Simulation summary

Within r²SCAN+rVV10//rev-vdW-DF2, the (111) Rh2Si surface (space group Pnma, No. 62) (outer planes as cut: Si/Rh/Rh/Si at depths of 0.0/0.1/0.3/0.4 Å, axes: 5.5 × 3.9 × 7.4 Å) (remark: not checked against measurements) is found to have a surface energy per unit area (at mid-range chemical potentials) of 2.7 J/m^2.
RhCl3 + H2 → RhH2Cl3 (gas phase, oxidative addition) was studied in PBE0-D3(BJ)//ωB97X-D3(BJ) (remark: the same calculation in ωB97M-V missed its lab check on transition metals' reaction enthalpies; a ground state's spin is unsure; a species has a lower, rearranged form; the bond is only partly broken in the product), where its heat of reaction ΔH at 298 K equals -14.2 kJ mol⁻¹.
Within HSE06, amorphous Ga_1Zn_2O_x (remark: a learned potential made the glass; not checked against measurements) is found to have an average effective electron mass of 0.294 m₀.
Within r²SCAN+rVV10 + harmonic transition-state theory on rescaled r²SCAN geometries and vibrations, interstitial oxygen (O_i) diffusion in Mo3Al (space group Pm-3n, No. 223) (under 1 bar each of H2O and H2, as if the solution stayed dilute and no compound formed) (remark: not checked against measurements) is found to have a log₁₀ of the permeability Φ (atoms m⁻¹ s⁻¹) at 100 °C of -15.2, a log₁₀ of the permeability Φ (atoms m⁻¹ s⁻¹) at 400 °C of 0.8 and a log₁₀ of the permeability Φ (atoms m⁻¹ s⁻¹) at 800 °C of 8.4.